Hg15Se2 (No. 164)
functional: r2SCAN+rVV10
density: 11.46 g/cm³
cohesive energy: 0.98 eV/atom
states at Fermi level: 0.23 per eV per atom

TlPb2BiTe4 (P4/mmm)
functional: r²SCAN
formation energy: -0.35 eV/atom

Ti2Ir2Au2Al (No. 38)
functional: r²SCAN
bulk modulus: 188 GPa

HfSi2N4 (No. 164)
functional: HSE06
formation energy: -1.15 eV/atom

ScFeSi (Pnma)
functional: r²SCAN
largest atomic moment: 2.43 μB
magnetisation: 0.00 T
size of the spin polarisation at Fermi level: 0.00 %
lead of parallel spins over the best other order: -38.1 meV per magnetic atom

PtHgTl (No. 189)
functional: LDA
volume: 20.1 Å³/atom

CsSc2PaS4 (R-3m)
functional: PBEsol
magnetic moment: 0.00 μB/atom

Cd4SeS3 (No. 31)
functional: a fit to the RPA's screening (on r2SCAN's bands)
inverse range of the screening: 1.21 Å⁻¹

Co4Ni5Al (Cmmm)
functional: r²SCAN
formation energy: -0.15 eV/atom

InGaTeSe (No. 187)
functional: HSE06
volume: 32.9 Å³/atom

KBaWN3 (Cmce)
functional: HSE06
volume: 20.1 Å³/atom

Ni31Si12 (No. 150)
functional: r²SCAN
magnetic moment: 0.00 μB/atom

NiSi3 (P21/m), (11-3) surface, no spin
functional: r2SCAN+rVV10
surface energy: 1.25 J/m2

CuMg23Cd7GaO32 (Cm), (010) surface
functional: r²SCAN
surface energy: 1.29 J/m2

Fr2Li11Bi3Te2 (No. 160)
functional: r2SCAN+D4
volume: 29.6 Å³/atom

Ag8C31N24S (No. 1)
functional: HSE06
calculated band gap: 2.40 eV